- a-Zr-Ge-Hf-O (cation ratio Zr:Ge:Hf = 38:35:27): r²SCAN with HSE06's shift (remark: a learned potential made the glass) calculated Tauc gap 5.17 eV, refractive index at 633 nm 2.021
- amorphous Al50La50 oxide: a learned potential density 4.819 g/cm³, number density 67.84 atoms/nm³, mean coordination of the cations 5.532